DFT results

Ta2CrZn2O8 [P-1] by r2SCAN+U -> magnitude of the Cr spin magnetic moment with spin-orbit coupling 3.07 μ_B
NbLiSeS [P-3m1] by r²SCAN -> electron density-of-states effective mass 2.1 m₀, effective conduction band density of states (300 K) 7.5e+19 cm^-3, energy difference between the first and second conduction bands 0.47 eV, effective hole mass 0.63 m₀, DOS effective mass m*_DOS (holes) 0.62 m₀, Nv at 300 K 1.2e+19 cm^-3
C9H9ClN2O2 [P-1] by r2SCAN+rVV10 -> average net Bader charge per C atom 0.50 e, average net Bader charge per H atom 0.07 e, average net Bader charge per O atom -1.19 e, average net Bader charge per N atom -1.29 e, average net Bader charge per Cl atom -0.22 e
Zr3TiC2Sb2 [P3m1] by r²SCAN -> optical dielectric constant (real part, 633 nm) -2.5, absorptive part ε2 of the complex permittivity for 633 nm light 17
Ti3AsN2 [P6_3/mmc] by r²SCAN -> Ti 3d orbital occupancy per atom 2.7, Ti 3d-band center vs. EF (occupied states) -3.35 eV, As 4s orbital occupancy per atom 1.6, As 4s-band center vs. EF (occupied states) -11.94 eV, As 4p orbital occupancy per atom 3.6, As 4p-band center vs. EF (occupied states) -3.98 eV
RhCa6Ba2 [Fm-3m] by r²SCAN -> R(450 nm) 50 %, R(550 nm) 57 %, R(633 nm) 51 %, R(650 nm) 50 %
Sn2Ca6P [P-62m] by r²SCAN -> electric field gradient Vzz at Sn 2.81 ×10²¹ V/m², Sn-site field-gradient asymmetry parameter 0.00, electric field gradient Vzz at P -1.61 ×10²¹ V/m², P-site field-gradient asymmetry parameter 0.00
Ga2Zn2Mg [I4/mmm] by r²SCAN -> average net Bader charge per Mg atom 1.58 e, average net Bader charge per Zn atom -0.03 e, average net Bader charge per Ga atom -0.75 e
Rh4Sn3Ge [Pm] by r²SCAN -> Rh 4d PDOS at EF (states/eV/Rh atom) 0.38, Sn 5s PDOS at EF (states/eV/Sn atom) 0.053, Sn 5p PDOS at EF (states/eV/Sn atom) 0.30, Ge 4s PDOS at EF (states/eV/Ge atom) 0.049, Ge 4p PDOS at EF (states/eV/Ge atom) 0.29
SrTiNiP2 [I-4m2] by r²SCAN -> small-sphere absorption in water over the 400–700 nm range 14 μm²/μm³, small-sphere absorption in water over the 700–1350 nm range 4.9 μm²/μm³
Na2Sr3Cl8 [C2/m] by HSE06 -> computed Eg^dir 6.53 eV, computed band gap including spin-orbit coupling 6.52 eV
C16H13NO3 [P2_1] by r2SCAN+rVV10 -> computed Eg^dir 2.71 eV